Simulation summary

## Pt2InZn (space group Pmmm)
HSEsol+SOC results
mean atomic volume: 15 Å³/atom

## CaO2 (space group C2/c)
r²SCAN results
a-axis lattice constant: 7.086 Å
unit cell dimension b: 3.557 Å
c-axis lattice parameter: 6.690 Å
ρ: 3.242 g cm⁻³
average nearest-neighbour interatomic distance: 1.789 Å
lattice parameter β (conventional cell): 118.9 °
measured: CaO2 (I4/mmm): density = 3.23 g/cm³